{"formula": "exchange reaction SiHCl(CH3)2(g) + AlH3(g) → SiH2ClCH3(g) + AlH2(CH3)(g)", "xc": "PW6B95-D3(BJ)//ωB97X-D3(BJ)", "remark": "not checked against measurements", "activation enthalpy at 298 K (from separated reactants, singlet path) [kJ/mol]": 68.5}
{"formula": "the gas-phase protolysis Ga(C2H5)(OH)2 + H2O → Ga(OH)3 + C2H6", "xc": "CCSD(T)//ωB97X-D3(BJ)", "remark": "the same calculation in ωB97M-V missed its lab check on activation energies; its basis overbinds saddles with such heavy atoms, so the barrier is probably too low", "activation enthalpy at 298 K (from separated reactants, singlet path) [kJ/mol]": 71.7}
{"formula": "vapor-phase oxidative insertion of the acetylacetonate complex Cu(acac) into CH3CH2I yielding Cu(C2H5)(acac)I", "case": "acac: acetylacetonate", "xc": "ωB97M-V//ωB97X-D3(BJ)", "remark": "this method missed its lab check on activation energies; backside and radical paths weren't searched", "activation enthalpy at 298 K (from separated reactants, singlet path) [kJ/mol]": -22.5}
{"formula": "protolytic elimination of HCl from BCl(OCH3)2 + CH3OH to form B(OCH3)3 in the gas phase", "xc": "ωB97M-V//ωB97X-D3(BJ)", "remark": "this method missed its lab check on activation energies", "activation enthalpy at 298 K (from separated reactants, singlet path) [kJ/mol]": 20.7}
{"formula": "the gas-phase protolysis Ti(OH)3Br + H2O → Ti(OH)4 + HBr", "xc": "r2SCAN-D4//ωB97X-D3(BJ)", "remark": "the same calculation in ωB97M-V missed its lab check on activation energies; the saddle lies below the separated products", "activation enthalpy at 298 K (from separated reactants, singlet path) [kJ/mol]": 2.2}
{"formula": "gas-phase silylation Co(EtCp)2 + SiH4 → Co(EtCp)(SiH3) + EtCpH", "case": "EtCpH: 1-ethylcyclopentadiene", "xc": "PW6B95-D3(BJ)//ωB97X-D3(BJ)", "remark": "not checked against measurements; the saddle lies below the separated products; part of the path wasn't followed, so the barrier may be higher", "activation enthalpy at 298 K (from separated reactants, doublet path) [kJ/mol]": 131.7}
{"formula": "protolytic elimination of HCl from SiCl4 + PH3 to form PH2SiCl3 in the gas phase", "xc": "PW6B95-D3(BJ)//ωB97X-D3(BJ)", "remark": "the same calculation in ωB97M-V missed its lab check on activation energies", "activation enthalpy at 298 K (from separated reactants, singlet path) [kJ/mol]": 168.5}
{"formula": "protolytic elimination of CH4 from Sn(CH3O)3(CH3) + CH3OH to form Sn(CH3O)4 in the gas phase", "xc": "PW6B95-D3(BJ)//ωB97X-D3(BJ)", "remark": "the same calculation in ωB97M-V missed its lab check on activation energies", "activation enthalpy at 298 K (from separated reactants, singlet path) [kJ/mol]": 123.7}
{"formula": "the gas-phase protolysis SiCl(CH3)2(OH) + H2O → SiCl(CH3)(OH)2 + CH4", "xc": "ωB97M-V//ωB97X-D3(BJ)", "remark": "this method missed its lab check on activation energies", "activation enthalpy at 298 K (from separated reactants, singlet path) [kJ/mol]": 159.3}
{"formula": "gas-phase abstraction from SiCl(CH3)3 by SiCl3 to form Si(CH3)3 and SiCl4", "xc": "ωB97M-V//ωB97X-D3(BJ)", "remark": "this method missed its lab check on activation energies", "activation enthalpy at 298 K (from separated reactants, doublet path) [kJ/mol]": 88.6}
{"formula": "gas-phase silylation Ir(acac)(CO)2 + Si2Cl6 → Ir(SiCl3)(CO)2 + SiCl3OC(CH3)(CHC(CH3)(O))", "case": "acac: acetylacetonate", "xc": "PW6B95-D3(BJ)//ωB97X-D3(BJ)", "remark": "not checked against measurements; part of the path wasn't followed, so the barrier may be higher", "activation enthalpy at 298 K (from separated reactants, singlet path) [kJ/mol]": 114.8}
{"formula": "the gas-phase abstraction Ir(EtCp)(CO)2 + H → Ir(cyclo[C(CHCH3)CHCHCHCH])(CO)2 + H2", "xc": "PW6B95-D3(BJ)//ωB97X-D3(BJ)", "remark": "the same calculation in ωB97M-V missed its lab check on activation energies", "activation enthalpy at 298 K (from separated reactants, doublet path) [kJ/mol]": 13.8}
{"formula": "exchange reaction SiCl(CH3)3(g) + GeH4(g) → SiH(CH3)3(g) + GeH3Cl(g)", "xc": "CCSD(T)//ωB97X-D3(BJ)", "remark": "not checked against measurements; its basis overbinds saddles with such heavy atoms, so the barrier is probably too low", "activation enthalpy at 298 K (from separated reactants, singlet path) [kJ/mol]": 217.2}
{"formula": "protolytic ligand substitution of Ti(CH3)Cl3(g) with (CH3)3CNH2(g) that produces Ti((CH3)3CNH)(CH3)Cl2(g) and releases HCl(g)", "xc": "r2SCAN-D4//ωB97X-D3(BJ)", "remark": "the same calculation in ωB97M-V missed its lab check on activation energies; the saddle lies below the separated products", "activation enthalpy at 298 K (from separated reactants, singlet path) [kJ/mol]": 44.7}
{"formula": "gas-phase protolysis MoH(NH2)Cp2 + NH3 → Mo(NH2)2Cp2 + H2", "xc": "r2SCAN-D4//ωB97X-D3(BJ)", "remark": "the same calculation in ωB97M-V missed its lab check on activation energies", "activation enthalpy at 298 K (from separated reactants, singlet path) [kJ/mol]": 158.8}
{"formula": "gas-phase protolysis TaH3Cp2 + PH3 → TaH2(PH2)Cp2 + H2", "xc": "r2SCAN-D4//ωB97X-D3(BJ)", "remark": "the same calculation in ωB97M-V missed its lab check on activation energies", "activation enthalpy at 298 K (from separated reactants, singlet path) [kJ/mol]": 152.3}
{"formula": "gas-phase ligand exchange TaH3Cp2 + SiH2Cl2 → TaH2Cp2Cl + SiH3Cl", "xc": "r2SCAN-D4//ωB97X-D3(BJ)", "remark": "not checked against measurements; part of the path wasn't followed, so the barrier may be higher", "activation enthalpy at 298 K (from separated reactants, singlet path) [kJ/mol]": 80.3}
{"formula": "exchange reaction SiH2Br2(g) + AlH3(g) → SiH3Br(g) + AlH2Br(g)", "xc": "PW6B95-D3(BJ)//ωB97X-D3(BJ)", "remark": "not checked against measurements", "activation enthalpy at 298 K (from separated reactants, singlet path) [kJ/mol]": -12.2}
{"formula": "gas-phase oxidative addition Mo(EtCp)2 + H2O → MoH(EtCp)2(OH)", "xc": "PW6B95-D3(BJ)//ωB97X-D3(BJ)", "remark": "the same calculation in ωB97M-V missed its lab check on activation energies", "activation enthalpy at 298 K (from separated reactants, singlet path) [kJ/mol]": 44.4}
{"formula": "protolytic elimination of CH3CHCH2 from Rh(CH2CHCH2)(CO)2 + HBr to form RhBr(CO)2 in the gas phase", "xc": "ωB97M-V//ωB97X-D3(BJ)", "remark": "this method missed its lab check on activation energies", "activation enthalpy at 298 K (from separated reactants, singlet path) [kJ/mol]": 47.4}
{"formula": "protolytic elimination of HI from MoI4 + N2H4 to form Mo(NH2NH)I3 in the gas phase", "xc": "PBE0-D3(BJ)//ωB97X-D3(BJ)", "remark": "the same calculation in ωB97M-V missed its lab check on activation energies; the saddle lies below the separated products", "activation enthalpy at 298 K (from separated reactants, triplet path) [kJ/mol]": -21.3}
{"formula": "the gas-phase protolysis RuCl4 + CH3CH(CH3)OH → Ru(CH3CH(CH3)O)Cl3 + HCl", "xc": "PBE0-D3(BJ)//ωB97X-D3(BJ)", "remark": "the same calculation in ωB97M-V missed its lab check on activation energies; the saddle lies below the separated products; a ground state's spin is unsure", "activation enthalpy at 298 K (from separated reactants, singlet path) [kJ/mol]": -1.7}
{"formula": "the gas-phase protolysis PtH(CH3)2Cp + H2 → PtH2(CH3)Cp + CH4", "xc": "PW6B95-D3(BJ)//ωB97X-D3(BJ)", "remark": "the same calculation in ωB97M-V missed its lab check on activation energies; part of the path wasn't followed, so the barrier may be higher", "activation enthalpy at 298 K (from separated reactants, singlet path) [kJ/mol]": 194.1}
{"formula": "the gas-phase protolysis TiCl3I + HI → TiCl2I2 + HCl", "xc": "PW6B95-D3(BJ)//ωB97X-D3(BJ)", "remark": "the same calculation in ωB97M-V missed its lab check on activation energies", "activation enthalpy at 298 K (from separated reactants, singlet path) [kJ/mol]": 56.5}